Computed values

Compound & Case & Theory & Remark & Shortest bond length Si-Ni [Å] & Longest bond length Si-Ni [Å] & Bond length Si-F (to the adsorbate) [Å] & Bond length Si-N (to the adsorbate) [Å] \\
\hline
bare Pnma-NiSi(010) (shortest cell edge along b) & surface Si atom (bonded to 3 Ni, and to F and N of the adsorbate; 0.3 Å above the adsorbate-free surface's top heavy atom) beside reacted NF3 (split into N (on Ni and Si) and 3 × F (on Si)), θ = 0.89 nm⁻² & r2SCAN+rVV10 & the thin slab distorts; the surface is metastable, as it has a lower form; other products may be lower & 2.37 & 2.43 & 1.60 & 1.76 \\